According to r2SCAN meta-GGA, HfRuVN3 (Imm2, No. 44) (remark: doubtful: a missing or small moment may come from starting with too little spin, or none) has an atomic volume of 10.7 Å^3/atom.